Computed values

Crystal  Case  Theory  Remark  Result
Ge–Ge bond scission in GeH(GeH₃)(OH)-GeH₃ (Ge cluster model) by aqueous OH⁻ in the presence of N(CH₃)₄⁺  3 further explicit waters, etchant at 1 mol/L, its parts already together, associative path  LC-ωPBE-D3(BJ)/SMD//B3LYP-D4  this method missed its lab check  ΔG(separated reactants → reactant complex) at 25 °C 7.6 kJ/mol; ΔG at 25 °C from the separated reactants to the first transition state (Ge–O bond formation with hydrogen transfer) 33.0 kJ/mol; G(first intermediate, adduct) − G(separated reactants) at 25 °C 24.7 kJ/mol; relative free energy of the bond-cleaved second intermediate bearing a new group on its center (25 °C, sum of isolated reactants set to zero) 57.8 kJ/mol; free energy of the H-transfer transition state TS3 relative to the isolated reactants at 25 °C 73.9 kJ/mol; Gibbs free energy of the product complex relative to the separated reactants at 25 °C 1.0 kJ/mol
the aqueous cleavage of the Zn-O bond of Zn(OH)(H2O)2-OZn(OH)(H2O)2 (a cluster model of an oxide of In, Ga, Zn or Sn, such as IGZO or ITO) by HF  3 further explicit waters, etchant at 1 mol/L, a path on which the metal first binds the new group  ωB97M-V/C-PCM//B3LYP-D4  this method missed its lab check; includes the metal's uptake of water; the metal may hold too few waters; forms with a further bridge, which can be much lower, were left out  ΔG(separated reactants → reactant complex) at 25 °C -38.7 kJ/mol
solution-phase oxidation of the Si-Si linkage of SiH₃-SiH₃ (a molecular cluster representing silicon) by H₂O₂ in water  6 further explicit waters, etchant at 1 mol/L, multistep oxidation  PBE0-D3(BJ)/SMD//B3LYP-D4  this method missed its lab check  ΔG(separated reactants → reactant complex) at 25 °C 30.5 kJ/mol; G(TS1) − ΣG(isolated reactants) at 25 °C (Si–O bond formation and 2 H transfers) 97.0 kJ/mol; free energy of the adduct intermediate relative to the isolated reactants at 25 °C 86.6 kJ/mol; ΔG‡ of TS2 measured from the separated reactants at 25 °C (Si–O formation with Si–Si and O–O scission and 2 H transfers) 111.9 kJ/mol; Gibbs free energy of the product complex relative to the separated reactants at 25 °C -446.0 kJ/mol
H₂F₃⁻ attack on a Si(OSiH₃)(OH)₂-OH cluster representing SiO₂ with Si–O bond rupture in aqueous medium  3 further explicit waters, etchant at 1 mol/L, associative path  PBE0-D3(BJ)/SMD//B3LYP-D4  this method missed its lab check  ΔG(separated reactants → reactant complex) at 25 °C 4.9 kJ/mol; ΔG at 25 °C from the separated reactants to the first transition state (Si–F bond formation with hydrogen transfer) 53.9 kJ/mol; G(first intermediate, adduct) − G(separated reactants) at 25 °C 31.5 kJ/mol; ΔG of the second intermediate vs. separated reactants (adduct, 25 °C) 24.4 kJ/mol; ΔG‡(TS2) with respect to the separated reactants for Si–O bond scission at 25 °C 28.4 kJ/mol; Gibbs free energy of the product complex relative to the separated reactants at 25 °C -3.0 kJ/mol
hydrolytic cleavage in water of the silicon–fluorine bond on a halogen-etched silicon surface modeled as a Si(SiH₃)₃–F cluster  1 further explicit water, in pure water, direct path with no adduct  DLPNO-CCSD(T)/CBS//B3LYP-D4 plus ωB97M-V/SMD solvation  this method missed its lab check  ΔG(separated reactants → reactant complex) at 25 °C 22.4 kJ/mol; ΔG(25 °C) for separated reactants → TS (Si–F cleavage with Si–O formation and 2 H transfers) 113.9 kJ/mol; Gibbs free energy of the product complex relative to the separated reactants at 25 °C 34.9 kJ/mol
NH₂O⁻ attack on a GeH(OH)₂-SiH₃ cluster representing SiGe with Ge–Si bond rupture in aqueous medium  3 further explicit waters, etchant at 1 mol/L, associative path  r2SCAN-D4/SMD//B3LYP-D4  this method missed its lab check  ΔG(separated reactants → reactant complex) at 25 °C -7.9 kJ/mol; ΔG at 25 °C from the separated reactants to the first transition state (Ge–O bond formation with hydrogen transfer) 11.5 kJ/mol; G(first intermediate, adduct) − G(separated reactants) at 25 °C 5.4 kJ/mol; ΔG‡(TS2) with respect to the separated reactants for Ge–Si bond scission at 25 °C 84.6 kJ/mol; relative free energy of the bond-cleaved second intermediate bearing a new group on its center (25 °C, sum of isolated reactants set to zero) 62.6 kJ/mol; free energy of the H-transfer transition state TS3 relative to the isolated reactants at 25 °C 65.9 kJ/mol
solution-phase oxidation of the Si-Si linkage of SiH₃-SiH₃ (a molecular cluster representing silicon) by Br₂ in water  3 further explicit waters, etchant at 1 mol/L, one-step oxidation  ωB97M-V/C-PCM//B3LYP-D4  this method missed its lab check  ΔG(separated reactants → reactant complex) at 25 °C 39.9 kJ/mol; Gibbs energy of the transition state relative to the separated reactants (Si-O forms, Si-Br forms, Si-Si breaks and Br-Br breaks, 25 °C) 90.1 kJ/mol; Gibbs free energy of the product complex relative to the separated reactants at 25 °C -281.7 kJ/mol
aqueous Si–Si hydrolysis of the silicon model cluster SiF₃–SiH₂F  3 further explicit waters, in pure water, associative path  r2SCAN-D4/SMD//B3LYP-D4  this method missed its lab check  ΔG(separated reactants → reactant complex) at 25 °C 0.6 kJ/mol; ΔG at 25 °C from the separated reactants to the first transition state (Si–O bond formation with hydrogen transfer) 40.8 kJ/mol; free energy of the adduct intermediate relative to the isolated reactants at 25 °C -5.7 kJ/mol; Gibbs free energy of TS2 (Si–Si cleavage with 3 H transfers) relative to the separated reactants at 25 °C 77.9 kJ/mol; Gibbs free energy of the product complex relative to the separated reactants at 25 °C -109.1 kJ/mol